Simulation summary

The reaction Ru(EtCp)2 → C14H17Ru* + H* (by C-H scission; Ru(EtCp)2 = bis(ethylcyclopentadienyl)ruthenium) at a full inhibitor layer of pyridine (bound by pyridine → C5H4N* + ½ H2; 4.7 per nm²) on bare Cu(111) surface (A = 1.48 nm², P = 10 Pa) was studied in transition-state theory on rev-vdW-DF2//r2SCAN+rVV10 (remark: not checked against measurements; assumes that the H is carried off; the inhibitors move aside, over an unknown barrier; with estimated vibrations), where its log10 of the net turnover frequency in s⁻¹ at 150 °C, neglecting competing reactions equals -25.1, its log10 of the net turnover frequency in s⁻¹ at 250 °C, neglecting competing reactions equals -20.4 and its log10 of the net turnover frequency in s⁻¹ at 350 °C, neglecting competing reactions equals -17.2. Within scalar-relativistic LDA, an isolated neutral O–Ba atom pair (lowest-lying state found, classical elastic scattering, repulsive part of the interaction, vs. relative kinetic energy) (remark: not checked against measurements) is found to have a transport cross section at 100 eV of 3.05 Å², a transport cross section at 300 eV of 1.91 Å², a transport cross section at 1000 eV of 0.930 Å² and a transport cross section at 3000 eV of 0.428 Å². Within DFT (PBEsol), orthorhombic Pca2_1 ZrO$_{2}$ with La and Gd on 3.12% and 3.12% of the cation sites and compensating V_O on 1.56% of the O sites (zero stress, one Zr$_{30}$LaGdO$_{63}$ special quasirandom structure (SQS)) (remark: not checked against measurements) is found to have an average high-frequency dielectric constant ε$_{∞}$ of 5.46. Substitutional Cd on the Al site (CdAl) in C16 CuAl$_{2}$ was studied in DFT (PBEsol) (remark: not checked against measurements), where its lowest principal value of the force dipole tensor (positive when it dilates the crystal) equals 2.3 eV, its second-largest principal component of the elastic dipole tensor (positive if the defect expands the lattice) equals 3.3 eV and its largest eigenvalue of the defect force-dipole tensor (positive when the defect expands the lattice) equals 4.9 eV. Within DFT (PBEsol), Ba-doped, O-deficient tetragonal HfO$_{2}$ (P42/nmc) with Ba on 3.12% of cation sites and compensating vacancies on 1.56% of O sites (on a (111) polar-phase template at -3% epitaxial strain, in its own energetically favored orientation, one Hf$_{31}$BaO$_{63}$ quasirandom configuration) (remark: the same calculation in r2SCAN+rVV10 missed its lab check; the tetragonal cell is distorted, and is tetragonal only on average) is found to have an ε$_{r}$^S (static, mean) of 26.9, a static permittivity normal to the film at fixed strain, with its fourfold axis at about 55° to the film's normal of 31.5, a lowest principal static κ at fixed strain of 20.9, a second-largest principal static permittivity at constant strain of 27.9 and a largest principal static ε$_{r}$ at constant strain of 32.0. The Al_Ir + H_i defect complex in Ir (Fm-3m) (108-site cell, d$_{pair}$ = 4.30 Å, 1 host neighbor in common, CN(H–Ir) = 6) was studied in r2SCAN meta-GGA (remark: not checked against measurements), where its pair binding energy (positive when binding is favorable) equals 0.028 eV. Within RPBE, titanium cluster (n = 6) on a bare theta-phase TaN(0001) substrate with an tantalum-terminated surface (lowest total energy among the structures sampled, no cluster-surface reaction) (remark: the same calculation in r2SCAN+rVV10 missed its lab check; a larger cell may hold a lower, longer shape) is found to have an average adatom–adatom binding energy per atom of the cluster, isolated-adatom reference (positive = attractive) of -0.01 eV, a dissociation energy for loss of one atom as an isolated adatom of -0.25 eV, an E$_{form}$ per atom (vs. bulk metal) of -0.04 eV, a binding energy per atom relative to free atoms (positive = bound) of 4.85 eV, a ΔE of fission into supported clusters of size 4 and 2 of 0.03 eV and a ΔE of fission into supported clusters of size 3 and 3 of -0.55 eV. Within rev-vdW-DF2, solid La(C5H5)3 (molecules joined by long bonds, space group P21/c, 8 formula units per primitive cell, hypothetical packing copied from the Ho analogue) is found to have a density ρ of 1.870 g/cm³ and a unique-axis lattice constant of 14.331 Å. rock salt GaN with compensating vacancies on 2.08% of the cation sites and compensating vacancies on 2.08% of the N sites (stress-free, Ga47N47 cell) was studied in r2SCAN+rVV10, where its cell length a equals 4.218 Å. Within LC-ωPBE-D3(BJ)/SMD//B3LYP-D4, the aqueous cleavage of the Si-O bond of Si((CH2)3NH2)(OH)2-OSiH3 (a cluster model of a low-k film or a silane's monolayer) by water (neat H₂O, associative path, 3 added explicit H₂O) (remark: this method missed its lab check) is found to have a relative Gibbs energy of the pre-reactive complex (25 °C, separated reactants as zero) of 6.9 kJ mol⁻¹, a relative Gibbs energy of TS1 (Si-O formation, 25 °C, separated reactants taken as zero) of 70.5 kJ mol⁻¹, a relative Gibbs energy of intermediate 1 (adduct, 25 °C, separated reactants = 0) of 66.6 kJ mol⁻¹, a G$_{rel}$ of intermediate 2 (adduct, 25 °C, reference: reactants at infinite separation) of 52.8 kJ mol⁻¹, a ΔG(TS3, Si–O cleavage) vs. separated reactants at 25 °C of 64.5 kJ mol⁻¹ and a relative Gibbs energy of the post-reaction complex (25 °C, separated reactants as zero) of 14.3 kJ mol⁻¹. Au in an interstitial position (Au$_{\mathrm{i}}$) in low quartz (SiO$_{2}$) (charge state 0, total spin 1/2, approximate point group C1) was studied in r2SCAN on HSE06 geometries (remark: this charge is never the stable one), where its N↑ − N↓ summed over all Au atoms equals 0.41 electrons, its N↑ − N↓ summed over all O atoms equals 0.50 electrons and its N↑ − N↓ summed over all Si atoms equals 0.09 electrons. CO adsorbed on the clean Pt(111) surface (non-dissociative adsorption, θ = 0.94 nm⁻²) was studied in r2SCAN+rVV10 (remark: this method missed its lab check), where its energy of adsorption, negative when adsorption is favorable equals -2.11 eV. Within DFT (PBEsol), a single Ru adatom on Ru(0001) with Pb in a quarter of its top layer (remark: the adatom is metastable, as it's lower once it enters or rearranges the surface; the added element's arrangement is assumed) is found to have an energy change on exchange with a top-layer atom of -2.477 eV. A carbon–silicon divacancy (VC–VSi) in 4H-SiC (4H polytype, charge 0, spin 1, on the hexagonal site of Si and the quasi-cubic site of C, about Cs symmetry, nucleus: C with 4 Si at 1.88 to 1.90 Å, 2.98 Å from the atom with the most spin) was studied in r2SCAN on HSE06 geometries (remark: the ground state is unsure; in a test radical the isotropic part was over 25% off the all-electron value), where its ¹³C Fermi contact term a equals 8.86 MHz and its dipolar ¹³C hyperfine coupling constant T (A∥ = a$_{iso}$ + 2T) equals 1.65 MHz. Within LAK on r2SCAN geometries, an In atom (bonded to 7 O; to 6 O without the defect; 3.57 Å from the defect) at interstitial H (charge -1; as a hydroxyl; nearest metals Ga at 2.4 Å, In at 2.8 Å, In at 3.0 Å, In at 3.1 Å and In at 3.1 Å) in a-In–Ga–Zn–O with cation ratio In:Ga:Zn = 10:1:1 (remark: such values missed their lab check, which had only other elements; a learned potential made the glass; metals trap two of the electrons, and in HSE06 such forms are almost never as stable as charge +1; includes a lasting rearrangement of the glass; the sign means little, as η is near 1) is found to have a C_Q (e²qQ/h) of ¹¹⁵In of 151 MHz. H2 adsorbed on a full inhibitor layer of hexafluoroacetylacetone (enol) (bound by Hhfac → C5HO2F6* + ½ H2; 2.6 per nm²) on bare Mo(110) (1.54 nm² cell) was studied in r2SCAN+rVV10, where its closest H···Mo contact, H of the molecule to Mo of the surface equals 1.89 Å, its adsorption-induced strain of the molecule's most stretched H–H bond equals 15 % and its net Bader charge on the adsorbed molecule equals -0.12 e. Within PBE0-D3(BJ)//ωB97X-D3(BJ), the gas-phase EI fragmentation AgCl(PH$_{3}$) + e⁻ → [Ag(PH$_{3}$)]⁺ + Cl + 2e⁻ (remark: not checked against measurements) is found to have a thermodynamic energy threshold E$_{thr}$ at 0 K of 10.11 eV. perovskite-type BaTiO$_{3}$ in which zirconium replaces 2 of the titanium atoms in 8 formula units (single quasirandom supercell with Cm symmetry at zero stress) was studied in HSE06 on r2SCAN+rVV10 geometries (remark: not checked against measurements), where its computed VBM–CBM gap equals 3.97 eV. interstitial hydrogen near the interface between amorphous SiO$_{2}$ and amorphous InGaZnO$_{4}$ in model 2 (d = 3.5 Å from interface 2 into a-InGaZnO$_{4}$, bonding: 1 O (q = +1), 1 Ga + 1 In (q = -1)) was studied in TASK (remark: one site in one model; one charge is only metastable; a charge may be bound only by the small cell; its depth differs with its charge; the same calculation in HSE06 missed its lab check), where its Fermi level above the amorphous InGaZnO$_{4}$ VBM at which charge states +1 and 0 have equal formation energy equals 5.55 eV. Within ωB97M-V//ωB97X-D3(BJ), gaseous GeCl3(NHtBu) (name: (tert-butylamino)trichlorogermane) (remark: not checked against measurements) is found to have a vertical ionisation energy (VIE) of 9.43 eV, an adiabatic electron affinity (AEA) of 1.38 eV and a VDE of the anion of 3.14 eV. Within r2SCAN meta-GGA, an O atom (bonded to 3 In and 1 Ga; 3.51 Å from the defect) at an O vacancy holding one H (charge -1; as H on metal; the missing O was bonded to 3 In and 1 Ga; nearest metals Ga at 1.7 Å, In at 1.8 Å, In at 2.5 Å, Ga at 3.6 Å and Ga at 3.7 Å) in amorphous In-Ga mixed oxide with a molar In-to-Ga ratio of 1:1 (remark: not checked against measurements; a learned potential made the glass; metals trap two of the electrons, and in HSE06 such forms are almost never as stable as charge +1; without the cell's charged background, about 0.2 eV higher per unit of positive charge; with the core hole its sign may differ) is found to have an initial-state contribution to the O 1s binding energy shift from the average over O atoms in the defect-free film of -0.04 eV and an initial-state oxygen 1s core-electron binding energy minus that of the same atom without the defect of -0.19 eV. Within ωB97M-V//ωB97X-D3(BJ), the gas-phase dissociative ionization e⁻ + GaCpCl2 → GaCl2 + Cp⁺ + 2 e⁻ (remark: not checked against measurements) is found to have a thermodynamic energy threshold E$_{thr}$ at 0 K of 10.90 eV. An O atom (bonded to 1 In, 1 Ga and 2 Zn; 2.79 Å from the defect) at an O vacancy holding two H (charge 0; as two H on metals; the missing O was bonded to 1 In, 1 Ga and 2 Zn; nearest metals Ga at 1.9 Å, Zn at 2.1 Å, Zn at 2.1 Å, In at 2.4 Å and Zn at 3.3 Å) in a-In–Ga–Zn–O with cation ratio In:Ga:Zn = 2:1:3 was studied in r2SCAN meta-GGA (remark: such values missed their lab check; a learned potential made the glass), where its oxygen-17 quadrupolar coupling C_Q equals -4.20 MHz and its EFG asymmetry parameter η equals 0.76. bond scission in a free Ru(NH$_{2}$)$_{3}$ molecule to form Ru(NH$_{2}$)$_{2}$ and NH$_{2}$ was studied in r2SCAN-D4//ωB97X-D3(BJ) (remark: not checked against measurements; a ground state's spin is unsure), where its dissociation energy at 0 K equals 3.30 eV.